Computed values

GeYZr(001) surface (space group No. 139) / PET-MAD, on structures that it relaxed and DFT didn't (remark: on (001), nearest to Y) / MLIP energy of adjacent coadsorbed NH3 fragments (MLIP-relaxed structures) -0.92 eV